Computed values

formula & symmetry & theory & result \\
\hline
ordered Ga₀.₅AlIn₀.₅O₃ & #8 & MACE-MPA-0 (machine-learned potential) & volume 11.0 Å³ per atom \\
tantalum chromium carbide (Ta₅CrC₆) & #65 & MACE-MPA-0 (machine-learned potential) & lowest optical phonon at the zone centre (negative if imaginary) -63.06 cm⁻¹ \\